DFT results

HfTiS6 (space group P-1) (carriers: electrons) was studied in hybrid DFT (HSE06), where its HSE06 conduction-band effective mass in the light-mass direction equals 0.35 m₀, its HSE06 electron effective mass along the heaviest direction equals 4.66 m₀, its assured electron density-of-states effective mass (HSE06) equals 1.20 m₀, its electron Fermi-surface complexity factor calculated with the HSE06 hybrid functional equals 1.9, its assured HSE06 conduction-band complexity factor equals 1.9 and its min[E_CB2(k) − E_CB1(k)] for k near the CBM (HSE06) equals 0.43 eV.

monoclinic W2AlLiSi3N8 (space group Cm) was studied in DFT (r2SCAN), where its bulk modulus equals 153 GPa.